Hf2Os6B [No. 225] was studied in r2SCAN meta-GGA, where its incompressibility equals 306 GPa.
Ca2La2Cu3O8 [No. 139] was studied in r²SCAN+U, where its net spin moment equals 0.00 μB per atom.